| Crystal | Space group | Method | Heat of formation [eV/atom] |
|---|---|---|---|
| Zn2GeSnO6 | R3 | MACE-MPA-0+D3(BJ) (machine-learned potential) | -1.75 |
| NiCoFe2 | P4mm | GGA-PBEsol | 0.01 |